Computed values

reaction Mo((CH3)3CN)2(N(CH3)2)2(g) + 4 O2(g) → Mo(s) + 2 CH3C(CH2)CH3(g) + 4 CO2(g) + 7 H2(g) + 2 N2(g); ωB97M-V with measured sublimation enthalpies (remark: this method missed its lab check); ΔH_298K for the reaction -15.64 eV
reaction 2 Ru(dmbd)(CO)3(g) + 3 SiH3N(CH3)2(g) → Ru2Si3(s) + 3 CH3NCH2(g) + 6 C2H2(g) + 6 CO(g) + 10 H2(g), dmbd: 2,3-dimethylbutadiene; CCSD(T) with measured sublimation enthalpies and rev-vdW-DF2's formation energy of the solid; ΔH_298K for the reaction 17.32 eV